A substitutional B impurity at the Ga site paired with Be at an interstitial site in wurtzite gallium nitride in P6_3mc (net charge 0, C1 with pseudo-Cs symmetry) was studied in PBEsol at r2SCAN's lattice, where its length of the shortest B–N bond at the defect center equals 1.443 angstrom and its interatomic distance d_Be–N from the defect Be, averaged over 2 adjacent N atoms equals 1.653 angstrom.